Computed values

Task: estimate the LAK on r²SCAN geometries result for an O atom (bonded to 1 In and 3 Zn; 3.74 Å from the defect) at an O vacancy holding two H (charge +2; as one H on metal and a hydroxyl; the missing O was bonded to 2 In and 1 Ga; nearest metals In at 2.1 Å, In at 2.4 Å, Ga at 2.4 Å, Ga at 3.2 Å and Zn at 3.5 Å) in a-In–Ga–Zn–O with cation ratio In:Ga:Zn = 3:1:2 (remark: such values missed their lab check; a learned potential made the glass).
Answer: ¹⁷O quadrupole coupling C_Q (eQV_zz/h) 2.79 MHz

Task: estimate the CCSD(T)//ωB97X-D3(BJ) result for the gas-phase dissociative electron attachment e⁻ + RuMe4 → RuMe3 + CH3⁻ (remark: not checked against measurements).
Answer: thermochemical threshold Eth(0 K) 2.63 eV

Q: What does RPBE at r²SCAN's lattice give for the (Ga_Si + B_Si) complex in diamond cubic Si (No. 227) (q = 0, C3v) (remark: the structure may be metastable in r2SCAN; the ground state's spin is unsure; the structure changed as it relaxed)?
A: The average B–Si bond length (3 bonds of the defect B, 64-site supercell, single k-point) is 2.044 Å.

Q: What does r²SCAN+rVV10 give for the reaction O-H* + HfCl4 → O-HfCl3* + HCl at a full inhibitor layer of trimethoxy(propyl)silane (bound by Si(nPr)(OMe)3 + H* → SiC5H13O2* + CH4O; 2.8 per nm²) on a-SiO₂ with a surface OH coverage of 4.1 per nm² (A = 1.45 nm² per cell) (remark: an unconfirmed saddle; one patch of a glass that a learned potential made; the slab has a lower form)?
A: The Bader charge of the reacting O atom at the transition state is -1.50 e, the Bader charge of the reacting H atom at the transition state is 0.60 e, the Bader charge of the reacting Hf atom at the transition state is 2.58 e and the Bader charge of the reacting Cl atom at the transition state is -0.70 e.

Task: estimate the PBE0-D3(BJ)//ωB97X-D3(BJ) result for the gas-phase reaction Al(CH3CH(CH3)O)(CH3)2 + cyclo[OSiH2OSiH2OSiH2] → Al(OSiH2OSiH2OSiH2OCH(CH3)2)(CH3)2 (second reactant: a molecular model of a siloxane ring of three Si; surface modeled: silica) (remark: not checked against measurements; the new group bends back onto the metal, which a surface may not allow; the bond is only partly broken in the product).
Answer: reaction enthalpy ΔHr (298 K) -123.0 kJ mol⁻¹

Q: What does r2SCAN give for La+Ta co-substituted HfO₂ with the tetragonal P42/nmc structure (cation-site fractions: 6.25% La, 6.25% Ta) (stress-free, Hf₂₈La₂Ta₂O₆₄ SQS supercell, one configuration) (remark: not checked against measurements; the tetragonal cell is distorted, and is tetragonal only on average)?
A: The ε∞ (mean) is 4.74.

Task: estimate the r²SCAN with HSE06 band edges result for a Cᵢ center in diamond-cubic Ge (No. 227) (remark: an unsure finite-size correction; a lower state may be missing; a charge may not be stable; unreliable, as a larger cell changes the relaxation energy greatly; this method missed its lab check on levels).
Answer: mean phonon energy ħω for electron capture at q = +1 27 meV

Task: estimate the rev-vdW-DF2 result for the reaction vtms* → Si(CH3)2(CHCH2)* + CH3* on Cu(111) (vtms: vinyltrimethylsilane, SiC5H12) (remark: not checked against measurements).
Answer: ΔE_rxn (species adsorbed separately) 0.35 eV